Computed values

With HSE06//r2SCAN+rVV10, we obtain for the removal of one surface atom as SiF4(g) on initially bare Si(100), with buckled dimers (p(2×2)), after adsorbing 5.1 F per nm² (1.18 nm² cell) (remark: not checked against measurements; an upper bound) a removal energy (at the easiest site found, with any ligands taken from the surface) of 4.18 eV. With rev-vdW-DF2//r2SCAN+rVV10, we obtain for the removal of one surface atom as SiO(g) on Cl-terminated Si₀.₅Ge₀.₅(100)-(2×1) (one Cl per dimer atom) after adsorption of 1.6 O atoms/nm² (1.23 nm² supercell) (remark: not checked against measurements; a rebuilt layer, which a real surface needn't reach; an upper bound; one random arrangement of the alloy) a removal energy (at the easiest site found, with any ligands taken from the surface) of 3.85 eV.